Simulation summary

PET-OMat-S (machine-learned potential) predicts that Zr5ScC3 (Cm) has a V/N of 17.4 Å³/atom.
r²SCAN predicts that anatase TiO2 (I41/amd) (+4.5% [001]/[100] shear strain) has a strain energy of 3.657 meV per atom and a tangential stress of 2.292 GPa.
GGA-PBEsol gives Ba2SnPbO6 (C2/m) a D_calc of 7.795 g/cc, an avg. NN distance r_NN of 2.200 Å, an a of 10.28 Å, a lattice constant b of 5.926 Å, a c lattice constant of 5.987 Å and a β (conventional cell) of 125.5 °.
revTPSS predicts that ordered GaSe0.75S0.25 (P63mc) has a hole effective mass (harmonic mean over directions) of 0.342 m_0.